First-principles data

Formula & Symmetry & System & Method & Remark & Result \\
\hline
wurtzite AlN with Mg on 16.7% of the cation sites and Zr on 16.7% of the cation sites & - & (0001) film at +1% biaxial strain, one quasi-random Al32Mg8Zr8N48 cell, lowest unconstrained path found for polarization reversal in 48 formula units & PBEsol & not checked against measurements & polarisation switching barrier 54.2 meV per formula unit \\
non-crystalline In–Ga–Zn oxide with [In]:[Ga]:[Zn] = 2:3:1 & - & O atom (bonded to 3 In and 1 Ga; to 2 In and 1 Ga without the defect; 3.52 Å from the defect) at an O vacancy (charge +2; the missing O was bonded to 1 In and 2 Ga; nearest metals Ga at 2.0 Å, In at 2.0 Å, Ga at 3.0 Å, Ga at 3.1 Å and Ga at 3.5 Å) & LAK on r2SCAN geometries & such values missed their lab check; a learned potential made the glass & C_Q(¹⁷O) 2.92 MHz \\
ZrSi$_{2}$ (zirconium disilicide) & Cmcm, orthorhombic & (010) facet, C49 phase (c < a < b setting), 22.3 Å thick slab, stepped termination in a 3.67 × 7.37 Å cell, Si atom 2.31 Å beneath the topmost atom of one surface & r2SCAN & - & Bader effective charge Q -1.16 e; nearest-neighbour Si-Si distance 2.309 Å \\
Ge & Fd-3m & ordered alloy with S on 1 of 16 Ge sites, neutral Ge15S cell of symmetry F-43m, in shear on (111) along [11-2], other stresses relaxed & HSE06 on r2SCAN geometries & not checked against measurements; earlier instabilities weren't tested & ideal shear strength (estimated at the r2SCAN peak strain) 4.73 GPa \\
adsorbed NH$_{2}$NH on Ru(0001) with preadsorbed C$_{2}$H$_{5}$ at 5.9 per nm² & - & slab cell with a surface area of 1.02 nm² & RPBE//rev-vdW-DF2 & the same calculation in rev-vdW-DF2 missed its lab check on clean surfaces & formation energy relative to NH$_{3}$(g) and H$_{2}$(g) 2.30 eV; change in adsorption energy relative to the clean surface (positive = weaker binding) 1.21 eV \\
amorphous SiO$_{2}$ presenting 1.4 free OH per nm² & - & reaction Si(HCOO)2* + HCOOH(g) → Si(HCOO)3* + H* (on O) at a top Si atom (originally bonded to 4 O), 1.45 nm² slab cell & RPBE//r2SCAN+rVV10 & not checked against measurements; a state is an ion pair, not a neutral adsorbed molecule; a state may be metastable; another Si also takes a fifth neighbour, which the equation doesn't show; one patch of a glass that a learned potential made; the site is in a strained three-membered ring; the surface is metastable, as it has a lower form & ΔE$_{uptake}$ of the ligand 0.36 eV \\
rutile SnO2 & P42/mnm & Al on Sn's site next to Nb on Sn's site, charge +1, spin 1/2, about Cs symmetry, nucleus: Al with 6 O at 1.90 to 2.17 Å, part of the defect, 2.03 Å from the atom with the most spin & HSE06 & - & quadrupole coupling constant C$_{Q}$(²⁷Al) 5.72 MHz; η$_{Q}$ 0.60; Voronoi spin population of the atom -0.009 electrons; site-projected net spin of s character (PAW sphere) -0.002 electrons; p-orbital spin population in the atom's PAW sphere -0.004 electrons; N$_{d}$↑ − N$_{d}$↓ in the atom's PAW sphere -0.002 electrons \\
interfacial Si dangling bond (C₃ back-bonds) at nitrided SiO$_{2}$ on polar 4H-SiC & - & 0.7 Å into the 4H-SiC from interface 1, the Si face, (0001), of 4H-SiC against nitrided SiO2, total charge 0, reaction: Si-H + NH3 → Si-NH2 + H2 & r2SCAN+rVV10 & one path at one site in one model; an end point may not be fully relaxed; not checked against measurements & initial-state energy relative to the isolated neutral passivated site and gas-phase NH$_{3}$ 0.61 eV; TS energy vs. isolated neutral passivated site + NH$_{3}$(g) 1.15 eV; energy of the final state with respect to the neutral passivated site alone and a free NH$_{3}$ molecule 0.96 eV \\
β-Si$_{3}$N$_{4}$(0001) (6.0 NH$_{2}$/nm², 6.0 NH/nm²) & - & surface N atom (bonded to 3 H and Si; donating an H bond to N, donating 2 H bonds to O; level with the adsorbate-free surface's top heavy atom) beside reacted trifluoroacetylacetone (enol) (split into C5H4F3O2 (with no bond to the surface) and H (on N)), adsorbed at an areal density of 0.67/nm² & PBEsol ΔSCF on r2SCAN+rVV10 geometries & its lab check passed, but had no case like this; other products may be lower & E$_{B}$(N 1s) (adsorbate-free surface E$_{vac}$ = 0, calibrated to one experimental line) 403.89 eV; N 1s binding energy shift relative to the substrate peak 3.34 eV \\
ferroelectric Pca21-phase ZrO$_{2}$ with uncompensated V_O (1.56% of O sites) & - & biaxially strained (-2%) (001) film, Zr$_{32}$O$_{63}$ cell, single-domain polarization reversal passing through the tetragonal phase & LDA & not checked against measurements & polarisation switching barrier 36.8 meV per formula unit; end-point energy difference of the switching path (final minus initial) at fixed dopant arrangement 0.2 meV per formula unit; spontaneous polarization P$_{s}$ (half the switched charge along c) 62.7 μC/cm² \\
one Au adatom on graphene stretched biaxially by 3% & - & - & r2SCAN+rVV10 & - & distance to the closest C atom at the transition state for the easiest surface hop 2.44 Å; Δz from the clean surface's topmost atom, at the saddle point of the hop with the lowest activation energy 2.39 Å; Bader partial charge at the lowest-barrier hop's transition state -0.06 e; magnitude of the Hirshfeld atomic spin population N↑ − N↓ of the adatom at the easiest hop's saddle point 0.80 μB \\
non-crystalline In–Ga–Zn oxide with [In]:[Ga]:[Zn] = 4:1:1 & - & In atom (bonded to 6 O; to 7 O without the defect; 2.60 Å from the defect) at an O vacancy holding two H (charge +2; as one H on metal and a hydroxyl; the missing O was bonded to 3 In and 1 Zn; nearest metals In at 2.1 Å, In at 2.3 Å, Zn at 2.3 Å, In at 2.6 Å and Ga at 3.3 Å) & r2SCAN & not checked against measurements; a learned potential made the glass; without the cell's charged background, about 0.2 eV higher per unit of positive charge; with the core hole its sign may differ & In 1s XPS binding energy shift (initial-state approximation) referenced to the mean of all In sites in the defect-free film 0.31 eV; initial-state chemical shift of the In 1s XPS binding energy from the same atom's defect-free value 0.27 eV \\